First-principles data

Within r2SCAN+rVV10//rev-vdW-DF2, CO2* → CO* + O* on Rh(211) at a CO precoverage of 9.4 nm⁻² (slab area 1.07 × 10⁻¹⁴ cm² per cell) (remark: the same calculation in rev-vdW-DF2 missed its lab check on clean surfaces' barriers; the slab's lower magnetic state isn't used; it binds differently on the clean surface) is found to have an energy of the transition state less that on the clean surface, both relative to the gas of 1.32 eV.
the gas-phase Rh(CH3)Cl2···Al(CH3)3 adduct formed prior to ligand exchange to Rh(CH3)2Cl and Al(CH3)2Cl (spin triplet) was studied in ωB97X-D3(BJ), where its Al-Cl distance (bond that the reaction forms) equals 3.75 Å and its Al-Cl Mayer bond order (bond that the reaction forms) equals 0.00.
Within hybrid DFT (HSE06), a Sc–Si defect pair (Sc_Si–Si_C) in 4H-silicon carbide (4H polytype, charge 0, spin 1/2, on the quasi-cubic site of C and the quasi-cubic site of Si, about C3v symmetry, nucleus: C with 4 Si at 1.87 to 1.90 Å, 3.22 Å from the atom with the most spin, mean of 3 alike) is found to have a principal ¹³C hyperfine value (smallest in size) of 8.96 MHz, a principal ¹³C hyperfine value (middle in size) of 9.32 MHz, a principal ¹³C hyperfine value (largest in size) of 19.4 MHz and a core-polarization part of the isotropic ¹³C hyperfine coupling of -3.45 MHz.
Within r2SCAN on HSE06 geometries, a B–B defect pair (B_C–B_C) in cubic diamond (carbon) (charge -1, spin 1/2, about D3d symmetry, nucleus: B with 3 C at 1.56 Å and 1 B at 1.77 Å, part of the defect and with the most spin, mean of 2 alike) is found to have a quadrupole coupling eQVzz/h of ¹¹B of 1.93 MHz and a net spin on the atom (in its Voronoi cell) of 0.301 electrons.
Within r2SCAN+rVV10 with HSE06 band edges, an interstitial W atom (W_i) in BiSbTe3 (P2/m, monoclinic) (ordered alloy) (remark: an unsure finite-size correction; a lower state may be missing; spin-orbit coupling matters here, and is left out; less sure for a partly filled d or f shell; a charge may not be stable; this method missed its lab check) is found to have a transition level above valence band (+3/+2) of 0.27 eV and a transition level below conduction band (+3/+2) of 0.34 eV.
Within DD-r2SCAN, Sc on Hf's site next to W on Hf's site in HfZrO4 (Pc) (an ordered alloy, in its lowest form at each charge) (remark: the supercell may bias an open shell's anisotropy; not checked against measurements) is found to have a slope of the formation energy with tensile biaxial strain in the (001) plane (charge -1, Fermi level at the valence band top) of 42 meV/% and a slope of the formation energy with tensile strain under uniaxial stress along [100] (charge -1, Fermi level at the valence band top) of 44 meV/%.
C on O's site next to C on O's site in HfO2 (Pca21) (charge +1, spin 1/2, on the O site with 4 Hf at a mean 2.18 Å and the O site with 4 Hf at a mean 2.18 Å, about C1 symmetry, nucleus: C with 1 C at 1.31 Å and 4 Hf at 2.26 to 2.86 Å, part of the defect, 1.31 Å from the atom with the most spin) was studied in PBEsol on HSE06 geometries (remark: the electron may be partly the host's own), where its isotropic ¹³C hyperfine coupling a equals -5.02 MHz, its axial ¹³C hyperfine coupling b (A∥ = a + 2b) equals 19.8 MHz and its net spin on the atom (in its Voronoi cell) equals 0.226 electrons.
Cd on In's site in zinc-blende InAs (F-43m) (charge -1) was studied in DFT (r2SCAN), where its displacement of Cd from the lattice site equals 0.00 Å.
Within ωB97M-V//r2SCAN+rVV10, SF6 on fluorinated cubic bixbyite Y2O3(111) with F_br at 3.1 nm⁻² (adsorbed as the whole molecule, 0.52 per square nanometre) (remark: not checked against measurements) is found to have an adsorption energy (negative if bound) of -0.48 eV.
A F–Hf defect pair (F_O–Hf_Al) in corundum (alumina) (charge +1, spin 1/2, about C1 symmetry, nucleus: Al with 6 O at 1.84 to 2.00 Å, 3.61 Å from the atom with the most spin) was studied in hybrid DFT (HSE06) (remark: the isotropic part lacks core polarization), where its isotropic ²⁷Al hyperfine coupling a equals 17.7 MHz and its axial ²⁷Al hyperfine coupling b (A∥ = a + 2b) equals 0.97 MHz.
Within r2SCAN+rVV10 on rescaled PBEsol geometries, the (331) surface of TiN (Fm-3m) (unreconstructed, vicinal to Ti-ended (111), second lowest-energy edge termination in PBEsol at midway chemical potentials, whose least coordinated atom is Ti with 2 neighbours, with 0.33 fewer N atoms per period than the crystal and its terraces would have) (remark: not checked against measurements; run without spin, though a magnetic state lies lower) is found to have a surface energy (chemical potentials midway between the pure elements' limits) of 4.74 J/m².
Within r2SCAN+rVV10 with spin–orbit coupling, Y adatom on a freestanding 1T-phase PtSe2 monolayer (remark: the same atoms are lower as another defect; such values missed their lab check) is found to have a transition level above valence band (+1/0) of 0.20 eV, a transition level below conduction band (+1/0) of 1.19 eV, a transition level relative to the vacuum level (+1/0) of -5.55 eV, a transition level above valence band (0/-1) of 0.91 eV, a transition level below conduction band (0/-1) of 0.49 eV and a transition level relative to the vacuum level (0/-1) of -4.84 eV.
Within r2SCAN on r2SCAN+rVV10 geometries, a surface Ru atom (bonded to O and 9 Ru, and to O of the adsorbate; 1.1 Å below the adsorbate-free surface's top heavy atom) beside the adsorbed product of the step MeOH → OMe* + H* (MeOH dissociates at a bond to H) on Ru(0001)-(2×2) with 0.25 ML of O in hcp sites (surface coverage 0.99 nm⁻²) (remark: the product may have lower forms) is found to have a Bader charge of Ru (ground state) of 0.37 e and a Bader charge of Ru (with the core hole, counting its charge) of 0.05 e.
Within r2SCAN+rVV10 on rescaled r2SCAN geometries, I trapped at a vacancy of C in TiC (Fm-3m) (remark: not checked against measurements; the small cell strains the interstitial, raising its energy; the small cell strains the trapped impurity, raising its energy) is found to have a log10 of the vacancies per host atom needed to trap half of the I (100 °C) of -54.7, a log10 of the vacancies per host atom needed to trap half of the I (400 °C) of -29.8 and a log10 of the vacancies per host atom needed to trap half of the I (800 °C) of -18.3.
Within HSE06 on r2SCAN geometries, an O vacancy with one H 3.4 Å away (charge 0; as H on metal; the missing O was bonded to 1 Ga and 3 Zn; the metals nearest to the vacant site are Zn at 1.8 Å, Ga at 1.8 Å, Zn at 2.9 Å, Zn at 3.4 Å and Zn at 3.4 Å) in amorphous InGaZnO_x (In/Ga/Zn molar ratio 1/1/2) (remark: not checked against measurements; a learned potential made the glass; this form is never the stable one in HSE06) is found to have a standard deviation of the whole ESR pattern from In, Ga and H hyperfine splittings of 39.8 mT, a standard deviation of the whole ESR pattern from In, Ga and H hyperfine splittings (without the nucleus that adds most) of 6.1 mT and a participation ratio of the spin (as a share of a cell of about 160 atoms) of 0.041.
Ag at the (114)[1-10] Σ9 STGB of fcc Cu (solute coverage 0.92 atoms/nm²) was studied in DFT (PBEsol) (remark: the same calculation in r2SCAN missed its lab check; a lower structure may exist), where its segregation energy from its most stable site in bulk Cu (negative if bound) (most stable site) equals -0.48 eV.